crystal & system & functional & remark & shift of the onset of the O K-edge absorption (relative to the same atom without the defect) [eV] & shift of the centroid of the O K-edge absorption (relative to the same atom without the defect) [eV] \\
\hline
amorphous In-Ga-Zn oxide (In:Ga:Zn = 1:3:2) & O atom (neighbours Ga at 1.92 Å (which has 4 O), Ga at 1.97 Å (4 O), In at 2.18 Å (5 O); 2.51 Å from the defect) at an O vacancy (charge +2; the missing O was bonded to 1 In and 2 Ga; nearest metals Ga at 2.3 Å, In at 2.3 Å, Ga at 2.8 Å, Ga at 3.2 Å and Ga at 3.2 Å) & r2SCAN with a full core hole & such values missed their lab check; a learned potential made the glass & -0.47 & -0.11 \\
amorphous gallium-zinc oxide (1:2 Ga:Zn) & O atom (neighbours Ga at 1.81 Å (which has 4 O), Zn at 1.91 Å (4 O), Zn at 1.93 Å (4 O); 3.76 Å from the defect) at an O vacancy (charge 0; the missing O was bonded to 2 Ga and 1 Zn; nearest metals Ga at 1.6 Å, Ga at 1.6 Å, Zn at 2.9 Å, Zn at 3.4 Å and Zn at 3.4 Å) & r2SCAN with a full core hole & such values missed their lab check; a learned potential made the glass; includes a lasting rearrangement of the glass & -0.20 & 0.45 \\